Bi2 Ge1 Se1 Te3, two-dimensional (2D) nanosheet, two layers, turned 180°, Se over Bi by PBEsol (remark: doubtful: it includes the strain energy of another functional's geometry) -> interlayer binding energy of the bilayer 0.231 J/m2